First-principles data

LiBrF4 (I-4) | PET-MAD-S 1.6 (machine-learned potential) (remark: doubtful: it relaxed to a cell whose proportions differ from the given one's by over 8%; without LO-TO splitting) | top zone-centre optical mode 533 1/cm
Ga2Al2PN3 (P3m1) | PBEsol (remark: without LO-TO splitting) | top zone-centre optical mode 697 1/cm
KNa2POS3 (Cm), 1 GPa | PBEsol (remark: without LO-TO splitting) | top zone-centre optical mode 1000 1/cm
BaMg2Au2 (I4/mmm) | LDA (remark: without LO-TO splitting) | top zone-centre optical mode 272 1/cm
V2Pd (Fd-3m) | PBEsol (remark: without LO-TO splitting) | top zone-centre optical mode 369 1/cm
SrCu2O2 (I41/amd), uniaxial strain ε = +1% along [001] | PBEsol (remark: without LO-TO splitting) | top zone-centre optical mode 601 1/cm
Li2HfBr2I4 (C2/m) | PBEsol (remark: without LO-TO splitting) | top zone-centre optical mode 278 1/cm
Cu2SnCl6 (R3), under biaxial strain of -1.5% in the (0001) plane | HSE06+D3(BJ) (remark: without LO-TO splitting) | top zone-centre optical mode 316 1/cm
1T-zirconium(IV) telluride | rVV10 (remark: without LO-TO splitting) | top zone-centre optical mode 204 1/cm
Ga2Te5 (I4/m), +2.25% uniaxial strain along [100], other dimensions held | PBEsol (remark: without LO-TO splitting) | top zone-centre optical mode 230 1/cm
LaCuSi (P63/mmc), in the unit cell of LaZnSi | PET-OMat-S (machine-learned potential) (remark: without LO-TO splitting) | top zone-centre optical mode 267 1/cm
HfPd (P4/nmm) | HSE06 (remark: without LO-TO splitting) | top zone-centre optical mode 161 1/cm
Pb3SnO6 (R-3), 1.5 GPa | PET-OMat-S (machine-learned potential) (remark: without LO-TO splitting) | top zone-centre optical mode 616 1/cm
ZnSiS3 (R-3) | PBEsol (remark: without LO-TO splitting) | top zone-centre optical mode 482 1/cm
gallium sesquitelluride (Imm2) | r2SCAN (remark: without LO-TO splitting) | top zone-centre optical mode 228 1/cm
BAl3P3As (Pm) | HSE06 (remark: without LO-TO splitting) | top zone-centre optical mode 637 1/cm
Hg2Zn3S2Te3 (R3m) | Stillinger-Weber (force field) (remark: without LO-TO splitting) | top zone-centre optical mode 402 1/cm
Al4PSb3 (I-42m), on the lattice of Al4AsSb3 | PBEsol (remark: without LO-TO splitting) | top zone-centre optical mode 371 1/cm
CaMn2P2 (P-3m1), -0.75% uniaxial strain along [0001] | r2SCAN (remark: without LO-TO splitting) | top zone-centre optical mode 360 1/cm
CaMgZnAl (F-43m), 1.5 GPa | r2SCAN (remark: without LO-TO splitting) | top zone-centre optical mode 270 1/cm
Ta2NiAl3 (R-3m) | EAM (force field) (remark: doubtful: it relaxed to a cell whose proportions differ from the given one's by over 8%; without LO-TO splitting) | top zone-centre optical mode 452 1/cm
RhPt3Zn4 (P4/mmm) | HSE06 (remark: without LO-TO splitting) | top zone-centre optical mode 230 1/cm
CaNiCu2 (R3m) | PBEsol (remark: without LO-TO splitting) | top zone-centre optical mode 273 1/cm
CaAlAsO (P63mc) | PBEsol (remark: without LO-TO splitting) | top zone-centre optical mode 769 1/cm
FeScF6 (R-3), in the unit cell of FeAuF6 | r2SCAN (remark: without LO-TO splitting) | top zone-centre optical mode 624 1/cm
InGaAl3As5 (R3m) | GFN1-xTB (tight binding) (remark: without LO-TO splitting) | top zone-centre optical mode 360 1/cm
Cd2ZnSeTe2 (I-4m2), in the unit cell of Hg2ZnSeTe2 | PBEsol (remark: without LO-TO splitting) | top zone-centre optical mode 182 1/cm
ScCu4Al (F-43m) | PET-MAD-S 1.6 (machine-learned potential) (remark: without LO-TO splitting) | top zone-centre optical mode 343 1/cm
MgIn2GeN4 (I-42m), under biaxial strain of -1% in the (100) plane | HSE06 (remark: without LO-TO splitting) | top zone-centre optical mode 720 1/cm
Rb3ReO4 (I-42m), in the unit cell of Cs3ReO4 | r2SCAN+D3(BJ) (remark: without LO-TO splitting) | top zone-centre optical mode 833 1/cm
Hg5Se2Te3 (R3m) | PET-MAD-S 1.6 (machine-learned potential) (remark: without LO-TO splitting) | top zone-centre optical mode 168 1/cm
IrIn2 (C2/m), under biaxial strain of +4.5% in the (001) plane | MACE-MPA-0 (machine-learned potential) (remark: without LO-TO splitting) | top zone-centre optical mode 149 1/cm